Calculations on B2 lead sulfide (P = 3 GPa) with LDA yield an electronic density of states near the Fermi level (within about 0.2 eV) of 0.415 states/eV per atom and an average vF of 6.194 10⁵ m/s.